r2SCAN meta-GGA predicts that a (1 1 0)-oriented surface of calcium scandium gold telluride (CaScAuTe3) (space group No. 11) (10.9 Å thick layer) has an electron affinity of 3.70 eV.
HISS predicts that the (001) surface of K4InBr5 (space group I4/m) (9.8 Å film) has an electron affinity of 1.57 eV.